{"formula": "BaLa2Si28N40", "sg": "#1", "xc": "DFT-r2SCAN", "mean atomic volume [Å³/atom]": 12.0}
{"formula": "KYNb6Cl18", "sg": "#146", "xc": "G₀W₀@r²SCAN (with r²SCAN's spin-orbit coupling added)", "computed G0W0+SOC direct band gap [eV]": 2.20, "computed E_g,dir − E_g (G0W0+SOC) [eV]": 0.00}
{"formula": "NbWB", "sg": "#63", "case": "(111) facet", "xc": "DFT-r2SCAN", "work function [eV]": 4.65}
{"formula": "SbAs3", "sg": "#8", "xc": "r²SCAN+rVV10", "bulk modulus K [GPa]": 29}
{"formula": "PbAl4O8", "sg": "#12", "xc": "DFT-r2SCAN", "mass density [g/cm^3]": 5.19, "formation energy ΔE_cp relative to the most competing phases [meV atom⁻¹]": 69, "cohesive energy (E_coh) [eV atom⁻¹]": 5.77}
{"formula": "chalcopyrite CdSiAs2", "sg": "I-42d", "case": "(101) surface", "xc": "DFT-r2SCAN", "surface formation energy [J/m2]": 0.77}
{"formula": "BaLa2NiO5", "sg": "#129", "xc": "r²SCAN+U", "ΔH_f [eV atom⁻¹]": -2.96}
{"formula": "CuCoTe2", "sg": "#164", "xc": "r²SCAN+rVV10", "largest atom-resolved magnetic moment [μ_B]": 1.10, "saturation magnetization [T]": 0.00, "absolute DOS spin polarization at E_F [%]": 0.00, "energy advantage of parallel spin alignment over the best alternative arrangement [meV per magnetic atom]": -13.5}